formula, space group, case, theory, remark, result
TlHBr2(100) slab, I4/mcm, 7.3 Å film, HSE06, -, theoretical E_gap 3.9 eV
intermetallic YNi2CuGa4(10-10) slab, R-3m, 5.8 Å film, N12, -, mean density of states in a window of roughly ±0.2 eV centred on E_F 0.441 states/eV per atom
Mg5LaY2, I4/mmm, "(100) surface, 13.2 Å film", r²SCAN, -, γ_surf 1.0 J m-2
Y3CuGa2Al3, P31m, "neutral Y-on-Al antisite, 27-atom cell, from the pure elements", r2SCAN+SOC, doubtful: it includes the strain energy of another functional's geometry, defect formation energy 1.7 eV
intermetallic Au2Cu3, Immm, -, MACE-MPA-0 (machine-learned potential), -, enthalpy of formation 0.0 eV/atom
CsHgTlCl6 (cesium mercury thallium chloride), P312, "substitutional gallium impurity at the thallium site, 1 in 6", HISS, -, theoretical largest energy gap near the Fermi level 3.811 eV; theoretical E_LUMO − E_HOMO 3.811 eV
HgZn2S3 (mercury zinc sulfide), P3m1, "(11-20) face, 5.8 Å film", PBEsol, -, ionization potential 5.9 eV
intermetallic Pd5CuSn2, Pbam, "neutral nitrogen interstitial, 32-atom cell, from the pure elements", PBEsol, -, defect formation energy 3.1 eV
intermetallic YV2Pd9, P4/mmm, "neutral yttrium antisite on the vanadium site, 24-atom cell", PBEsol, "doubtful: the run may have ended in a false, metastable or unconverged electronic or spin state", spin polarization ratio near the Fermi energy 39.38 %; net spin magnetic moment per cell 1.633 μB
ScNi6P4 (scandium nickel phosphide), P-6m2, "neutral scandium antisite on the nickel site (4-fold site), 33-atom cell", r²SCAN, -, mean density of states in a window of roughly ±0.4 eV centred on E_F 0.480 states/eV per atom
intermetallic Cu2Al3, P-3m1, "substitutional sodium impurity at the aluminum site (11-fold site), 1 in 27", r²SCAN, -, a-axis lattice constant 4.120 Å; unit cell dimension c 5.001 Å; mean dopant–neighbour distance over the 11 closest atoms 2.804 Å; atomic volume change ΔΩ/Ω_0 1.039 %
Fe2B (iron boride), I4/mcm, "substitutional ruthenium impurity at the iron site, 1 in 16", PBEsol, -, substitution energy 0.6 eV